perovskite SrTiO3 ((110) film clamped to the lattice of SrRuO3, space group Cc, pseudocubic axes a ≤ b) was studied in DFT (PBEsol) (remark: the same calculation in r2SCAN+rVV10 missed its lab check; functionals disagree on how polar it is; the cell is polar, so this may be a frozen ferroelectric's response; r2SCAN+rVV10 missed a lab check of how strain shifts anatase's soft mode; omits the quantum motion that keeps real SrTiO3 non-polar), where its soft-mode frequency along a equals 35 cm-1, its soft-mode frequency along b equals 35 cm-1, its soft-mode frequency along c equals 30 cm-1, its soft-mode share of the ionic permittivity along a equals 0.15, its soft-mode share of the ionic permittivity along b equals 0.15 and its soft-mode share of the ionic permittivity along c equals 0.32.

RP Sr₂TiO₄ (I4/mmm, zero stress, ideal RP cell axes, a ≤ b) was studied in DFT-LDA (remark: the same calculation in r2SCAN+rVV10 missed its lab check), where its soft-mode frequency along a equals 138 cm-1, its soft-mode frequency along b equals 138 cm-1, its soft-mode frequency along c equals 224 cm-1, its soft-mode share of the ionic permittivity along a equals 0.72, its soft-mode share of the ionic permittivity along b equals 0.72 and its soft-mode share of the ionic permittivity along c equals 0.31.

Within DFT-LDA, an anatase TiO₂ supercell of 8 formula units with 1 Sr and 2 Ta substituting for Ti (lowest in energy of the arrangements tried, cell shape and volume relaxed, space group P1, parent anatase cell axes with a ≤ b) (remark: the same calculation in r2SCAN+rVV10 missed its lab check; the cell is polar, so this may be a frozen ferroelectric's response) is found to have a soft-mode frequency along a of 235 cm-1, a soft-mode frequency along b of 117 cm-1, a soft-mode frequency along c of 256 cm-1, a soft-mode share of the ionic permittivity along a of 0.13, a soft-mode share of the ionic permittivity along b of 0.24 and a soft-mode share of the ionic permittivity along c of 0.14.

Within r²SCAN+rVV10, perovskite (SrTiO₃)_4 containing 1 Ti-site In and 1 O-site F (minimum-energy configuration among those sampled, fully optimized, P1 symmetry, a ≤ b ≤ c in pseudocubic notation) (remark: this method missed its lab check; the cell is polar, so this may be a frozen ferroelectric's response; omits the quantum motion that keeps real SrTiO3 non-polar) is found to have a soft-mode frequency along a of 41 cm-1, a soft-mode frequency along b of 109 cm-1, a soft-mode frequency along c of 156 cm-1, a soft-mode share of the ionic permittivity along a of 0.11, a soft-mode share of the ionic permittivity along b of 0.13 and a soft-mode share of the ionic permittivity along c of 0.23.

Within DFT-LDA, an anatase TiO₂ supercell of 8 formula units with 1 In and 1 Ta substituting for Ti (most stable ordering identified (P4̄2m), optimized at zero stress, undistorted anatase axes labeled so that a ≤ b) (remark: the same calculation in r2SCAN+rVV10 missed its lab check; functionals disagree on whether it's polar; its symmetry isn't settled) is found to have a soft-mode frequency along a of 77 cm-1, a soft-mode frequency along b of 77 cm-1, a soft-mode frequency along c of 325 cm-1, a soft-mode share of the ionic permittivity along a of 0.54, a soft-mode share of the ionic permittivity along b of 0.54 and a soft-mode share of the ionic permittivity along c of 0.41.

SrTiO₃ perovskite (1 Ga replacing Ti, 1 H interstitial, 4-f.u. cell) (cell relaxed to zero stress, most favorable configuration found, in space group Pm, pseudocubic coordinate system with a ≤ b ≤ c) was studied in r²SCAN+rVV10 (remark: this method missed its lab check; the cell is polar, so this may be a frozen ferroelectric's response; omits the quantum motion that keeps real SrTiO3 non-polar), where its soft-mode frequency along a equals 141 cm-1, its soft-mode frequency along b equals 64 cm-1, its soft-mode frequency along c equals 110 cm-1, its soft-mode share of the ionic permittivity along a equals 0.30, its soft-mode share of the ionic permittivity along b equals 0.37 and its soft-mode share of the ionic permittivity along c equals 0.11.

Within r²SCAN+rVV10, perovskite (SrTiO₃)_8 containing 1 Sr-site La and 1 Ti-site Sc (one quasi-random cell, stress-free, space group R3, pseudocubic axes a ≤ b ≤ c) (remark: this method missed its lab check; the cell is polar, so this may be a frozen ferroelectric's response; omits the quantum motion that keeps real SrTiO3 non-polar) is found to have a soft-mode frequency along a of 126 cm-1, a soft-mode frequency along b of 126 cm-1, a soft-mode frequency along c of 126 cm-1, a soft-mode share of the ionic permittivity along a of 0.12, a soft-mode share of the ionic permittivity along b of 0.12 and a soft-mode share of the ionic permittivity along c of 0.12.

rutile TiO2 with 1 Ba for Ti and 2 Ta for Ti in 8 formula units (lowest arrangement found, stress-free, space group Cm, the ideal rutile cell's axes a ≤ b) was studied in DFT-LDA (remark: the same calculation in r2SCAN+rVV10 missed its lab check; the rutile cell is probably only metastable; the rutile cell is partly reconstructed; undoped rutile TiO2 comes out much too soft), where its soft-mode frequency along a equals 42 cm-1, its soft-mode frequency along b equals 42 cm-1, its soft-mode frequency along c equals 139 cm-1, its soft-mode share of the ionic permittivity along a equals 0.14, its soft-mode share of the ionic permittivity along b equals 0.14 and its soft-mode share of the ionic permittivity along c equals 0.11.